HfZrO4 [Pc], W migration by the interstitial mechanism, an ordered alloy, path: the lowest for long-range travel along one line, charge +2 / HSE06 (remark: a rival form or path lies close; not checked against measurements) / migration volume (positive if pressure raises the barrier) -3.2 Å³ / ∂Em/∂ε_biax in the (001) plane, tensile strain positive 213 meV/% / strain sensitivity of the diffusion (migration) barrier, ∂Em/∂ε, uniaxial stress along [100], tension positive 13 meV/%
diamond-cubic Ge [Fd-3m], Au migration by the interstitial mechanism, path: the lowest for long-range travel, charge +1 / PBEsol (remark: an unconfirmed saddle; the same calculation in r2SCAN missed its lab check) / migration volume (positive if pressure raises the barrier) -2.8 Å³ / ∂Em/∂ε_biax in the (001) plane, tensile strain positive 14 meV/% / lowest (signed) strain coefficient of the migration energy among orientations, under uniaxial tension along [110] 7 meV/% / highest change in migration barrier per unit tensile strain over all orientations, uniaxial stress along [110] 7 meV/%
zinc-blende SiGe [F-43m], Cr migration by the interstitial mechanism, an ordered alloy, path: the lowest for long-range travel, charge +1 / PBEsol (remark: a rival form or path lies close; not checked against measurements) / migration volume (positive if pressure raises the barrier) 5.9 Å³ / ∂Em/∂ε_biax in the (001) plane, tensile strain positive -37 meV/% / lowest (signed) strain coefficient of the migration energy among orientations, under uniaxial tension along [110] -26 meV/% / highest change in migration barrier per unit tensile strain over all orientations, uniaxial stress along [110] -10 meV/%
Cu, Zn–vacancy pair moving on the Cu sublattice, path: the lowest for long-range travel / RPBE (remark: a rival form or path lies close; the same calculation in PBEsol missed its lab check) / migration volume (positive if pressure raises the barrier) 1.9 Å³ / minimum ∂Em/∂ε_biax over orientations, (111) plane, tensile strain positive -22 meV/% / dE_m/dε for in-plane biaxial strain, (111) plane (ε > 0 in tension, max. over orientations) -17 meV/% / lowest (signed) strain coefficient of the migration energy among orientations, under uniaxial tension along [100] -53 meV/% / highest change in migration barrier per unit tensile strain over all orientations, uniaxial stress along [100] 24 meV/%